Calculated properties

formula	symmetry	system	theory	energy of cleavage [J/m2]
NbS2Se2W	Cm, monoclinic	sheet, 3 layers thick	r²SCAN+D3(BJ)	0.56